maleevite (B₂BaO₈Si₂) by DFT-HSE06 → theoretical band gap 7.52 eV
yttrium metaborate (space group Ibam, orthorhombic) by DFT-HSE06 → theoretical band gap 6.93 eV
CsH₃Hf₂O₆ (space group R3, rhombohedral) by DFT-r2SCAN → theoretical band gap 4.11 eV
F₁₂Pb₅Tl₂ (space group I4/mmm, tetragonal) by r2SCAN+rVV10 → theoretical band gap 3.19 eV